First-principles data

Compound	Symmetry	Case	Method	Remark	E_bind (> 0 attractive, < 0 repulsive) [eV]
Ru	P63/mmc	W-C pair (W on Ru's site and interstitial C), 96-site supercell, 3.60 Å apart, sharing 2 host neighbours, C beside 6 Ru	r2SCAN	not checked against measurements	0.042
Rh	Fm-3m	Mn-Mn pair (Mn on Rh's site), 108-site supercell, 3.78 Å apart, on lattice sites 3.81 Å apart, sharing 4 host neighbours, parallel moments	r2SCAN	this method missed its lab check on indium's pairs in Cu and Ag; this functional magnetizes the host in some of these cells, perhaps spuriously	-0.030
RuAl	Pm-3m	C_i-H_i defect pair, CsCl structure type, 108-site supercell model, r = 3.10 Å, 1 common host neighbor, C next to 2 Al and 4 Ru, H next to 2 Ru and 2 Al	PBEsol on rescaled r2SCAN geometries	not checked against measurements	-0.019